Simulation summary

Formula & Symmetry & Case & Functional & Remark & Result \\
\hline
amorphous phase of In-Ga-Zn-O with 1:1:2 cation stoichiometry & - & In atom (bonded to 4 O; 2.62 Å from the defect) at interstitial H (charge +1; as a hydroxyl; nearest metals Ga at 2.5 Å, In at 2.6 Å, In at 2.7 Å, Ga at 2.9 Å and Zn at 3.0 Å) & r2SCAN & not checked against measurements; a learned potential made the glass; without the cell's charged background, about 0.2 eV higher per unit of positive charge; with the core hole its sign may differ & initial-state contribution to the In 1s binding energy shift from the average over In atoms in the defect-free film 0.71 eV; In 1s BE shift (initial state only, same atom, defective minus pristine) 0.27 eV \\
hexagonal La2O3 & P-3m1 & Sr_La-Al_La associate, charge -1, C1 but nearly Cs symmetry, local vibrational mode: the 2nd highest of 4, mostly of atoms other than the defect's Al & r2SCAN & - & fraction of the mode's kinetic energy on an O atom 1.80 Å from the defect's Al (largest fraction among 3 such atoms) 0.49; proportion of the vibrational mode's kinetic energy carried by an O neighbour 1.80 Å away from the Al of the defect (2nd greatest share of 3 such neighbours) 0.18; kinetic energy distribution (KED) fraction for the 3rd most contributing of 3 O atoms located 1.80 Å from the defect Al 0.12; fractional contribution to the kinetic energy of the mode from one oxygen atom located 1.79 Å from the defect aluminum 0.11; fraction of the mode's kinetic energy localized on the defect's Al atom 0.09 \\